First-principles data

Al4CuIr2Mo (P4mm)
functional: vdW-DF-C09
D(E) averaged from about 0.2 eV below to about 0.2 eV above EF: 0.559 states/eV per atom
maximum local spin moment: 0.000 μ_B

Ag4CdCu (C2/m)
functional: optB86b-vdW
remark: doubtful: it includes the strain energy of another functional's geometry
ΔEf: 0.02 eV atom⁻¹

Al2GaN6Y3 (P3m1)
functional: r²SCAN+SOC
cell volume per atom: 14.4 A^3/atom

Sc2AlN3 (P-3m1)
functional: PBEsol on HSE06 bands + SOC
in-plane (ab) hole mobility at 300 K: 293.4 cm2/V·s
c-axis hole mobility at 300 K: 746.9 cm2/V·s
hole mobility at 300 K averaged over directions in the strained plane: 293.4 cm2/V·s
mobility of holes along the normal to the strained plane at T = 300 K: 746.9 cm2/V·s

Cu2HgSe4Si (I-42m), (001) in-plane biaxial strain of -3%
functional: HSE
cell volume per atom: 22.3 A^3/atom

Ba2LaTaS6 (R-3)
functional: r²SCAN+D3(BJ)
remark: doubtful
hole effective mass (harmonic mean over directions): 0.490 m_e

delafossite AgInO2 (R-3m), -1% uniaxial strain along [11-20]
functional: GGA-PBEsol
lowest zone-center optical phonon frequency (negative if imaginary): 82.25 1/cm

wurtzite MgTe (P63mc), sheared by +4.5% between the [11-20] and [0001] axes
functional: WC
computed lowest direct bandgap: 2.130 eV
experiment: unstrained MgTe (β, wurtzite, P63mc): band gap 3.49 eV (direct)

MgGa2TeSe3 (P1)
functional: MS1
cell volume per atom: 27.8 A^3/atom

CoFeNi2 (P4/mmm), (001) in-plane biaxial strain of +1%
functional: HISS
remark: doubtful: it relaxed to a cell whose proportions differ from the given one's by over 8%
computed band gap: 0.00 eV

Ca2F2S (I4/mmm)
functional: r²SCAN
static relative permittivity: 15.9

Bi2GeSe5Sn (R3m)
functional: rVV10
cell volume per atom: 29.2 A^3/atom

HfN6Y4Zr (C2/m)
functional: r²SCAN+SOC
D(E) averaged from about 0.4 eV below to about 0.4 eV above EF: 0.186 states/eV per atom
energy relative to the composition-weighted average of Y2HfN3 and Y2ZrN3 in their Immm forms: -0.796 meV atom⁻¹

Al3Cu2 (P-3m1), sheared by +1.2% between the [11-20] and [0001] axes
functional: GGA-PBEsol
remark: without LO-TO splitting
maximum zone-center phonon frequency (no LO-TO splitting): 356 1/cm

ReRhCoSi (F-43m)
functional: GGA-PBEsol
lowest zone-center optical phonon frequency (negative if imaginary): -95.95 1/cm

GePd3Si2 (P4/mmm)
functional: TM
computed band gap: 0.00 eV

SeTeZn2 (R-3m)
functional: GGA-PBEsol
cell volume per atom: 20.4 A^3/atom

BiMoN3 (Cmcm)
functional: SevenNet-l3i5 (machine-learned potential)
cell volume per atom: 15.3 A^3/atom

IrPtW2 (P4/mmm)
functional: GGA-PBEsol
bulk modulus K: 349 GPa

InTa7 (Fm-3m)
functional: r²SCAN
cell volume per atom: 18.6 A^3/atom

Ta3NbNi2 (Fmm2)
functional: HSE
remark: without LO-TO splitting
maximum zone-center phonon frequency (no LO-TO splitting): 349 1/cm

AgBaFSe (P4/nmm), uniaxial [100] strain of +3%, laterally clamped
functional: r²SCAN
lowest zone-center optical phonon frequency (negative if imaginary): 39.73 1/cm

PtSiY2 (Amm2)
functional: r²SCAN+rVV10
cell volume per atom: 22.1 A^3/atom

AsBi2Cs4PSr4 (I4mm)
functional: HSEsol
remark: without LO-TO splitting
maximum zone-center phonon frequency (no LO-TO splitting): 191 1/cm

AlGaNSb (P-4m2)
functional: GGA-PBEsol
ΔEf: -0.14 eV atom⁻¹

GeO4Zn2 (I-42d), under an applied pressure of 9 GPa
functional: HSE
computed lowest direct bandgap: 4.088 eV
experiment: GeO4Zn2 (R-3) at ambient pressure: band gap 4.68 eV

Y2SSe2 (Immm)
functional: M06-SX
computed band gap: 2.19 eV

CuAu-I ordered InGaAs2 (P-4m2)
functional: PET-OMAD-S (machine-learned potential)
orientation-averaged phonon thermal conductivity at 300 K: 15.41 W/m·K
phonon thermal conductivity perpendicular to the c-axis at 300 K: 15.83 W/m·K
lattice thermal conductivity κL along c at 300 K: 14.58 W/m·K
isotropic average of the lattice thermal conductivity tensor at 300 K in the absence of isotopic disorder: 15.48 W/m·K
experiment: In0.5Ga0.5As (alloy, F-43m): thermal conductivity 0.05 W/(cm K) (polycrystal, lattice part, minimum of the alloy series)

As4Ga3In2Sb (R3m), +2% biaxial strain in (0001), no Poisson relaxation
functional: GGA-PBEsol
remark: without LO-TO splitting
maximum zone-center phonon frequency (no LO-TO splitting): 242 1/cm

FGdO (R-3m)
functional: LDA
magnetization M: 2.33 μB per atom

Hg4Se2SnTe3 (R3m)
functional: HISS
computed band gap: 0.00 eV

NbRe2Ta3 (P4/mmm)
functional: MS-PBEl
cell volume per atom: 16.5 A^3/atom